When the Σ21 (541)[-111] symmetric tilt grain boundary in bcc Nb is calculated with r²SCAN (remark: not checked against measurements), the work of cleaving the perfect crystal on the boundary's planes is 4.74 J/m².

When the gas-phase reaction BMe2(hfac) → BMe2 + hfac (hfac: hexafluoroacetylacetonato) is calculated with ωB97M(2)//PBE0-D3(BJ) (remark: not checked against measurements), the bond dissociation enthalpy at 298 K is 556.8 kJ/mol.

We ran r²SCAN on r²SCAN+rVV10 geometries on the reaction Al-N + NH3 → Al-NH2 + H-N of one molecule with one Al-N bond in AlN (amorphous) (site: one bond selected for low TS energy, length: 2.06 Å, attacked Al neighbours: 5 N, leaving N neighbours: 4 Al, angles to the bond at N: 99°, 116°, 137°) (remark: not checked against measurements; a learned potential made the glass; other bonds change too; the search is unsure in glasses with a metal) and found that its energy of the molecule beside the bond before it reacts (relative to the free gas and the empty glass) is 0.88 eV.

We ran r²SCAN on the interface between fcc Ir(111) and C40-type TaSi$_2$(0001) (ordered bottom → top, 3:1 lateral supercell, strained ≤0.7%, close-packed directions in parallel) (remark: this method missed its lab check; an idealized interface) and found that its work of adhesion (between the lower Ir and the upper TaSi2) is 5.39 J/m².

We ran HSE06-D3(BJ)//r²SCAN+rVV10 on the reaction Mg (adatom) + Ga (top layer) → Mg (top layer) + Ga (adatom) (an adatom's exchange into the top layer) on unpassivated clean GaAs(110) surface (1.35 nm² surface cell) (remark: not checked against measurements) and found that its reaction energy is 0.19 eV and its reaction energy (to the product, at the best site found) is -0.41 eV.

When a substitutional Cu impurity at the C site in hexagonal V$_2$AlC [P6$_3$/mmc] is calculated with r²SCAN (remark: not checked against measurements), the solution energy (against bulk Cu and diamond) is 5.98 eV.

When one impact of a neutral 15 eV Ar atom on a-SiO$_2$ with 1.4 free OH/nm² (incident along the normal, aimed at a point 0.1 Å from the middle of the widest gap between the top atoms, on a line that passes 0.78 Å from O 3.4 Å below the top and 1.48 Å from Si 3.7 Å below the top, slab at 0 K) is calculated with RPBE molecular dynamics (remark: not checked against measurements; one trajectory, not a mean; a learned potential made the glass), the number of the slab's bonds left broken is 0.00.

When AlEt3 adsorbed on hydroxylated wurtzite ZnO(10-10), with 3.0 terminal OH, 3.0 bridging OH and 3.0 H2O per nm² (molecular adsorption, coverage 0.75 nm⁻²) is calculated with r²SCAN+rVV10 (remark: not checked against measurements; counts from the monomer, though the vapour can be largely dimers; a bond of the surface opens), the adsorption energy (negative if bound) is -1.84 eV.

When an O atom (bonded to 4 Hf at 2.06 to 2.30 Å; 5.9 Å into the amorphous HfO2 from the interface) in a stack of amorphous HfO$_2$/monolayer WS$_2$ stack is calculated with PBEsol ΔSCF on HSE06+D3(BJ) geometries (remark: atoms' shifts narrowly missed their lab check; one small model of the interface), the core-level O 1s binding-energy shift (relative to the mean line inside the amorphous HfO2) is 0.31 eV, the initial-state part of the O 1s shift (relative to the mean line inside the amorphous HfO2) is 0.24 eV and the final-state (screening) part of the O 1s shift (relative to the mean line inside the amorphous HfO2) is 0.07 eV.

We ran GGA-PBEsol on Al$_{0.75}$Sc$_{0.25}$N with 12.5% cation-site B doping in the layered-hexagonal (h-BN-type) phase, layers held planar (zero pressure, one Al$_{30}$Sc$_{12}$B$_6$N$_{48}$ SQS) (remark: not checked against measurements) and found that its lattice constant a is 3.307 Å and its lattice constant c is 4.385 Å.

When a Zn atom (bonded to 4 O; 3.60 Å from the defect) at an O vacancy holding one H (charge +1; as H on metal; the missing O was bonded to 1 In and 3 Zn; nearest metals Zn at 1.9 Å, In at 1.9 Å, Zn at 2.0 Å, Zn at 3.1 Å and Zn at 3.2 Å) in amorphous InGaZnO$_4$ with a low mass density of 4.75 g cm⁻³ is calculated with r²SCAN (remark: such values missed their lab check; a learned potential made the glass), the quadrupole coupling C_Q of ⁶⁷Zn is 38.4 MHz and the field-gradient asymmetry η is 0.40.

When the gas-phase reaction PdBr$_2$⁻ → PdBr + Br⁻ is calculated with ωB97M-V//ωB97X-D3(BJ) (remark: not checked against measurements), the dissociation energy at 0 K is 2.64 eV.

We ran HSE on a complex of a substitutional Mg impurity at the Hf site and a substitutional N impurity at the O site in baddeleyite-type HfO$_2$ (charge +2, spin 1/2, on the O site with 3 Hf at a mean 2.08 Å, about C1 symmetry, nucleus: Hf with 7 O at 2.07 to 2.26 Å, 3.31 Å from the atom with the most spin) (remark: the isotropic part lacks core polarization) and found that its isotropic ¹⁷⁷Hf hyperfine coupling a is 21.4 MHz and its axial ¹⁷⁷Hf hyperfine coupling b (A∥ = a + 2b) is 2.45 MHz.

When the acid dissociation C$_3$H$_5$N$_2$⁺ ⇌ C$_3$H$_4$N$_2$ + H⁺ in water (ligand, in any protonation state: imidazole) is calculated with ωB97M-V/C-PCM//B3LYP-D4 with no outer waters and a literature proton hydration energy (remark: the same calculation in ωB97M-V/SMD missed its lab check), the pKa at 25 °C is 3.8.

When one Bi atom on a substrate-free 1H-TaS$_2$ single layer with an isolated S vacancy in the upper atomic plane of S (adsorption site on approach from below) is calculated with rev-vdW-DF2, the Bader charge of Bi is 0.69 e, the Hirshfeld moment of Bi is 0.00 μB, the net spin moment is 0 μB, the shortest Bi-S distance is 2.62 Å and the shortest Bi-Ta distance is 3.06 Å.

When one CO molecule in hybrid organosilica glass (SiCOH) with CH$_2$ substituted for one in four bridging oxygens (simulation cell Si$_{32}$C$_{16}$O$_{48}$H$_{32}$) (lowest-energy solute site in one amorphous cell, centred 2.76 Å from the nearest atom of the solute-free host, minimum solute–host separation r(O–H) = 2.49 Å) is calculated with rev-vdW-DF2 on r²SCAN+rVV10 geometries (remark: not checked against measurements; the glass is a bond-switching model), the solution energy (from the free gas, negative if bound) is -0.28 eV.

When Si-H scission by HF (aq., Si(GeH$_3$)(SiH$_3$)$_2$-H cluster for SiGe) (plus 3 explicit H2O, etchant conc. 1 M, proceeding associatively) is calculated with B3LYP-D4/C-PCM (remark: this method missed its lab check), the Gibbs energy rise at 25 °C (between the two points that set ωB97M-V's barrier) is 104.1 kJ/mol.

We ran HSE on a Ge dangling bond (backed by two Si and one Ge) near the interface of SiO2 on relaxed Si0.5Ge0.5(001) (0.5 Å into the Si0.5Ge0.5 from interface 2, total charge 0, reaction: Ge• + H2 → Ge-H + H) (remark: one path at one site in one model; the released atom ends up bonded, not free; this method missed its lab check) and found that its energy of the transition state relative to the neutral dangling bond alone and H2 in the gas is 1.07 eV, its energy of the final state relative to the neutral dangling bond alone and H2 in the gas is 0.05 eV and its reaction energy from separated reactants to separated products is 1.24 eV.

We ran RPBE on CaAg [Cmcm] (remark: not checked against measurements) and found that its ballistic conductance per area (across the (001) plane) is 0.594 ×10¹⁵ S/m², its ballistic conductance per area (across the (100) plane) is 0.390 ×10¹⁵ S/m², its ballistic conductance per area (across the (010) plane) is 0.473 ×10¹⁵ S/m², its ballistic conductance per area (across the (110) plane) is 0.413 ×10¹⁵ S/m², its ballistic conductance per area (across the (101) plane) is 0.537 ×10¹⁵ S/m² and its ballistic conductance per area (across the (011) plane) is 0.589 ×10¹⁵ S/m².

We ran PBE0-D3(BJ)//ωB97X-D3(BJ) on gaseous BMe2(NHtBu) (name: (tert-butylamino)dimethylborane) and found that its vertical ionization energy is 9.08 eV.

When MoOI$_4$ adsorbed on the Si-terminated (10$\bar{1}$1) surface of hexagonal MoSi$_2$ is calculated with detailed balance with unit sticking on optB88-vdW//rev-vdW-DF2 (remark: the same calculation in rev-vdW-DF2 missed its lab check on binding energies), the log10 of the desorption rate constant in s⁻¹ (200 °C) is -21.0, the log10 of the desorption rate constant in s⁻¹ (300 °C) is -14.1 and the log10 of the desorption rate constant in s⁻¹ (400 °C) is -9.3.

We ran r²SCAN+rVV10 on a Ga atom (bonded to 3 C) of gaseous tris(tert-butyl)gallium (Ga(tBu)3) (molecule in vacuo) and found that its bond length Ga-C is 2.02 Å.

We ran rev-vdW-DF2 on an ordered monolayer of the carboxylic acid C5H10O2 (R-COOH → RCOO* + ½ H2, R = butyl) on adsorbate-free TiN(100) (packing density 4.48 molecules/nm², 2 per supercell) (remark: not checked against measurements) and found that its reaction energy per molecule (from the uncoated surface and the gas, negative if favourable) is -2.56 eV, its reaction energy per area (from the uncoated surface and the gas, negative if favourable) is -11.5 eV/nm² and its work function of the uncoated surface is 3.19 eV.

We ran r²SCAN on an O atom (bonded to 2 In and 1 Ga; 3.80 Å from the defect) at an O vacancy (charge 0; the missing O was bonded to 3 In and 1 Zn; nearest metals In at 1.7 Å, In at 2.1 Å, Zn at 2.4 Å, In at 2.7 Å and Zn at 3.1 Å) in amorphous InGaZnO_x (In/Ga/Zn molar ratio 4/2/3) (remark: such values missed their lab check; a learned potential made the glass; it may ionize in a larger cell) and found that its quadrupole coupling C_Q of ¹⁷O is 5.11 MHz and its field-gradient asymmetry η is 0.10.

When aniline adsorbed on hydroxylated anatase TiO2(001), with 4.7 terminal OH per nm² (molecular adsorption, coverage 0.78 nm⁻²) is calculated with ωB97M-V//r²SCAN+rVV10 (remark: not checked against measurements; the real surface's reconstruction is left out), the adsorption energy (negative if bound) is -1.14 eV.

When a vacant Ga site in β-Ga$_2$O$_3$ (charge +1, spin 1, on the Ga site with 4 O at a mean 1.84 Å, about C1 symmetry, nucleus: Ga with 4 O at 1.80 to 1.99 Å, 6.39 Å from the atom with the most spin) is calculated with HSE (remark: a lower, rearranged state exists; the state is in doubt; the isotropic part lacks core polarization), the principal ⁶⁹Ga hyperfine value (smallest in size) is -12.6 MHz, the principal ⁶⁹Ga hyperfine value (middle in size) is -13.9 MHz and the principal ⁶⁹Ga hyperfine value (largest in size) is -15.3 MHz.

We ran r²SCAN-D4/SMD//B3LYP-D4 with no outer waters on the aqueous conversion of [MoO3Cl]⁻ (tetrahedral, singlet) to [MoO2Cl(OH)2(H2O)]⁻ (octahedral, singlet) (reaction balanced with liquid water) (remark: not checked against measurements) and found that its standard Gibbs energy change at 25 °C is 21.4 kJ/mol.

We ran RPBE//rev-vdW-DF2 on CH$_3$OH(ads) → CH$_3$O(ads) + H(ads) on Mo(110) at a CH$_2$CHCH$_2$ precoverage of 2.7 nm⁻² (surface cell area 1.12 nm²) (remark: any barrier to entering the layer is left out) and found that its energy of the transition state relative to the gas-phase reactant is 0.42 eV.

When the etch reaction 1/2 Al2O3(s) + 3 Hdmae(g) → Al(dmae)3(g) + 1.5 H2O(g) (dmae = 2-dimethylaminoethoxide) of bulk Al2O3 [R-3c] is calculated with HSE06-D3(BJ)//r²SCAN+rVV10 (remark: only r2SCAN+rVV10 has a lab check's verdict), the overall reaction energy per atom removed is 0.92 eV.

We ran r²SCAN on Si on N's site next to interstitial O in beta-Si3N4 [P63/m] (charge -1, on the N site with 3 Si at 1.73 to 1.74 Å) (remark: such values missed their lab check) and found that its initial-state N 1s binding-energy shift from the perfect crystal (mean over 2 atoms 2.6 Å from the defect's centre) is -1.06 eV, its initial-state N 1s binding-energy shift from the perfect crystal (mean over 2 atoms 3.0 Å from the defect's centre) is -0.41 eV, its initial-state N 1s binding-energy shift from the perfect crystal (one atom 3.2 Å from the defect's centre) is -0.90 eV, its initial-state N 1s binding-energy shift from the perfect crystal (mean over 2 atoms 3.3 Å from the defect's centre, the lower in value of 2 sorts there) is -0.52 eV, its initial-state N 1s binding-energy shift from the perfect crystal (one atom 3.3 Å from the defect's centre, the higher in value of 2 sorts there) is -0.36 eV and its initial-state N 1s binding-energy shift from the perfect crystal (one atom 4.1 Å from the defect's centre) is -0.96 eV.

When the gas-phase dissociative electron attachment e⁻ + Mo(O)Me → MoO + CH3⁻ is calculated with CCSD(T)//ωB97X-D3(BJ) (remark: not checked against measurements; some of this molecule's thresholds have a large triples correction), the thermochemical threshold energy at 0 K is 2.81 eV.

When Be-substituted polar orthorhombic HfO$_2$ with Be on 9.38% of cation sites and 4.69% of the O sites vacant to compensate it (zero pressure, one Hf$_{29}$Be$_3$O$_{61}$ SQS) is calculated with r²SCAN+rVV10 (remark: the polar phase is strongly distorted; a more distorted form of the stress-free polar phase is lower), the effective coordination number of Be is 3.6, the mean bond length of Be is 1.643 Å, the effective coordination number of Hf is 6.4, the mean bond length of Hf is 2.116 Å, the effective coordination number of O is 3.0 and the mean bond length of O is 2.049 Å.